RhCs$_{3}$ClF$_{5}$ in Cm | HSE06 hybrid DFT | formation energy -2.36 eV/atom
LaYSbBi in R3m, +2% uniaxial strain along [11-20], other dimensions held | r2SCAN+D3(BJ)-ATM+SOC | density of states within about 0.2 eV of the Fermi level 0.133 states/eV per atom
Nb$_{2}$TaCN$_{2}$ in P3m1 | MS2 (remark: doubtful: it includes the strain energy of another functional's geometry) | formation energy -0.92 eV/atom
CsHBr$_{2}$ in I4/mcm, +1.5% shear strain between [110] and [001] | r2SCAN meta-GGA (remark: doubtful) | hole mass (harmonic mean over directions) 1.298 m_e